Simulation summary

According to DFT (PBEsol), V_As^{×} (site 4 of 8) in ordered Ga0.25Al0.75As (P3m1) (periodic cell with 64 atoms) (remark: doubtful: the moment doesn't fit the electron count, so bands are partly filled on this k-mesh) has a total spin moment m_s of the cell of 0.778 μB and a largest local spin magnetic moment μ_spin of 0.065 μB.

At the DFT-LDA level, the VNb2Se4 (010) surface (C2/m) (d_slab = 5.2 Å) (remark: not the ground state) shows a DOS within ~0.2 eV of E_F of 0.758 states/eV per atom, a spin polarisation of the electronic states near the Fermi level of 24.42 % and a largest local spin magnetic moment μ_spin of 2.241 μB.

At the DFT (PBEsol) level, a 2D sheet of ordered HfSTe0.25Se0.75 shows a valence band maximum below the vacuum level of 5.45 eV.

According to r2SCAN meta-GGA, Ta_Ti in A15 IrTi3 (sublattice concentration 1/24) has a DOS within ~0.4 eV of E_F of 1.194 states/eV per atom.